Simulation summary

Within LAK on r2SCAN geometries, an O atom (bonded to 2 In and 1 Ga; 2.19 Å from the defect) at an O vacancy (charge 0; the missing O was bonded to 1 In and 2 Ga; nearest metals Ga at 1.7 Å, In at 2.0 Å, Ga at 2.1 Å, Ga at 3.0 Å and Zn at 3.3 Å) in amorphous InGaZnO4 cooled from the melt at 270 K/ps (remark: such values missed their lab check; a learned potential made the glass) is found to have a ¹⁷O quadrupolar coupling constant C_Q of 3.82 MHz.
An O atom (neighbours Ga at 1.83 Å (which has 5 O), Ga at 1.90 Å (3 O), Ga at 1.92 Å (5 O); 2.64 Å from the defect) at an O vacancy holding one H (charge -1; as H on metal; the missing O was bonded to 1 In and 2 Ga; nearest metals Ga at 1.4 Å, In at 1.9 Å, Ga at 2.1 Å, In at 3.4 Å and Ga at 3.5 Å) in amorphous oxide with a metal composition of In:Ga:Zn = 1:4:1 was studied in LAK on r2SCAN geometries (remark: such values missed their lab check; a learned potential made the glass; metals trap two of the electrons, and in HSE06 such forms are almost never as stable as charge +1), where its ¹⁷O quadrupolar coupling constant C_Q equals 4.98 MHz and its asymmetry η_Q of the quadrupole coupling tensor equals 0.30.
Within LAK on r2SCAN geometries, an O atom (bonded to 1 In, 1 Ga and 1 Zn; 3.32 Å from the defect) at interstitial H (charge +1; as a hydroxyl; nearest metals Zn at 2.5 Å, Zn at 2.6 Å, In at 2.8 Å, Zn at 2.8 Å and Zn at 2.9 Å) in amorphous oxide with a metal composition of In:Ga:Zn = 1:1:2 (remark: such values missed their lab check; a learned potential made the glass) is found to have a ¹⁷O quadrupolar coupling constant C_Q of 4.01 MHz.
An O atom (bonded to 1 Ga and 2 Zn at 1.82 to 1.99 Å) (the lower in coupling of 2 such) in amorphous Ga-Zn oxide (Ga:Zn = 2:1) (defect-free, quenched sample 1) was studied in r2SCAN with semicore states (remark: such values missed their lab check; a learned potential made the glass), where its ¹⁷O quadrupolar coupling constant C_Q equals -4.09 MHz.
Within r2SCAN with semicore states, an O atom (bonded to 1 In and 2 Zn at 1.86 to 2.02 Å) in amorphous oxide with a metal composition of In:Ga:Zn = 4:2:3 (defect-free, quenched sample 4) (remark: such values missed their lab check; a learned potential made the glass) is found to have a ¹⁷O quadrupolar coupling constant C_Q of 5.04 MHz.
An O atom (bonded to 4 In; 3.32 Å from the defect) at an O vacancy (charge +2; the missing O was bonded to 1 In and 2 Zn; nearest metals In at 2.4 Å, Zn at 2.4 Å, Zn at 2.7 Å, In at 3.6 Å and In at 3.7 Å) in amorphous indium zinc oxide with an atomic In:Zn ratio of 5:1 was studied in DFT (r2SCAN) (remark: such values missed their lab check; a learned potential made the glass; the sign means little, as η is near 1), where its ¹⁷O quadrupolar coupling constant C_Q equals 2.26 MHz and its asymmetry η_Q of the quadrupole coupling tensor equals 0.99.
An O atom (bonded to 3 In and 1 Ga; 3.09 Å from the defect) at interstitial H (charge -1; as a hydroxyl; nearest metals Ga at 2.6 Å, In at 2.6 Å, Ga at 2.6 Å, In at 2.7 Å and Ga at 3.1 Å) in amorphous oxide with a metal composition of In:Ga:Zn = 2:2:1 was studied in HSE06 on r2SCAN geometries (remark: such values missed their lab check; a learned potential made the glass; it may ionize in a larger cell; metals trap two of the electrons, and in HSE06 such forms are almost never as stable as charge +1), where its ¹⁷O quadrupolar coupling constant C_Q equals 2.61 MHz.
An O atom (bonded to 1 In, 2 Ga and 1 Zn; 3.15 Å from the defect) at an O vacancy holding two H (charge +2; as one H on metal and a hydroxyl; the missing O was bonded to 1 Ga and 3 Zn; nearest metals Zn at 1.8 Å, Zn at 1.9 Å, Zn at 2.1 Å, Ga at 2.4 Å and In at 3.4 Å) in amorphous oxide with a metal composition of In:Ga:Zn = 1:2:1 was studied in HSE06 on r2SCAN geometries (remark: such values missed their lab check; a learned potential made the glass), where its ¹⁷O quadrupolar coupling constant C_Q equals 1.37 MHz.
Within r2SCAN with semicore states, an O atom (bonded to 2 In and 2 Zn at 1.98 to 2.19 Å) in amorphous indium zinc oxide with an atomic In:Zn ratio of 1:5 (defect-free, quenched sample 2) (remark: such values missed their lab check; a learned potential made the glass) is found to have a ¹⁷O quadrupolar coupling constant C_Q of -2.35 MHz.
An O atom (bonded to 2 In and 1 Zn at 1.92 to 2.17 Å) in amorphous In-Ga-Zn oxide (In:Ga:Zn = 3:1:1) (defect-free, quenched sample 1) was studied in HSE06 on r2SCAN geometries (remark: such values missed their lab check; a learned potential made the glass; the sign means little, as η is near 1), where its ¹⁷O quadrupolar coupling constant C_Q equals -2.79 MHz.
Within DFT (r2SCAN), an O atom (bonded to 2 Ga and 1 Zn at 1.85 to 2.00 Å) in amorphous gallium zinc oxide with an atomic Ga:Zn ratio of 5:1 (defect-free, quenched sample 1) (remark: such values missed their lab check; a learned potential made the glass) is found to have a ¹⁷O quadrupolar coupling constant C_Q of 5.28 MHz and an asymmetry η_Q of the quadrupole coupling tensor of 0.77.
Within LAK on r2SCAN geometries, an O atom (bonded to 1 In, 1 Ga and 2 Zn at 1.86 to 2.35 Å) in amorphous oxide with a metal composition of In:Ga:Zn = 1:3:6 (defect-free, quenched sample 1) (remark: such values missed their lab check; a learned potential made the glass) is found to have a ¹⁷O quadrupolar coupling constant C_Q of -2.76 MHz.
An O atom (bonded to 3 Ga; 2.12 Å from the defect) at an O vacancy (charge +2; the missing O was bonded to 1 In and 2 Ga; nearest metals In at 1.9 Å, Ga at 2.0 Å, Ga at 2.1 Å, In at 3.3 Å and In at 3.4 Å) in amorphous indium gallium oxide with an atomic In:Ga ratio of 1:2 was studied in DFT (r2SCAN) (remark: such values missed their lab check; a learned potential made the glass; includes a lasting rearrangement of the glass; the sign means little, as η is near 1), where its ¹⁷O quadrupolar coupling constant C_Q equals 4.10 MHz and its asymmetry η_Q of the quadrupole coupling tensor equals 0.96.
Within DFT (r2SCAN), an O atom (neighbours Zn at 1.90 Å (which has 4 O), In at 2.11 Å (4 O), In at 2.17 Å (6 O), In at 2.29 Å (5 O); 2.57 Å from the defect) at an O vacancy holding two H (charge 0; as two H on metals; the missing O was bonded to 2 In and 1 Ga; nearest metals Ga at 1.8 Å, In at 2.1 Å, In at 2.4 Å, Ga at 3.4 Å and Zn at 3.5 Å) in amorphous In-Ga-Zn oxide (In:Ga:Zn = 3:1:2) (remark: such values missed their lab check; a learned potential made the glass) is found to have a ¹⁷O quadrupolar coupling constant C_Q of 1.62 MHz and an asymmetry η_Q of the quadrupole coupling tensor of 0.59.
An O atom (bonded to 1 Ga and 2 Zn; 1.52 Å from the defect) at interstitial H (charge +1; as a hydroxyl; nearest metals Ga at 2.4 Å, Ga at 2.5 Å, Ga at 2.5 Å, Zn at 2.6 Å and Zn at 2.7 Å) in amorphous gallium zinc oxide with an atomic Ga:Zn ratio of 1:1 was studied in LAK on r2SCAN geometries (remark: such values missed their lab check; a learned potential made the glass), where its ¹⁷O quadrupolar coupling constant C_Q equals 3.29 MHz.
Within LAK on r2SCAN geometries, an O atom (bonded to 2 In and 1 Ga; 2.89 Å from the defect) at an O vacancy holding one H (charge +1; as H on metal; the missing O was bonded to 3 In; nearest metals In at 2.0 Å, In at 2.2 Å, In at 2.5 Å, Ga at 3.4 Å and In at 3.4 Å) in amorphous indium gallium oxide with an atomic In:Ga ratio of 1:1 (remark: such values missed their lab check; a learned potential made the glass) is found to have a ¹⁷O quadrupolar coupling constant C_Q of 4.13 MHz.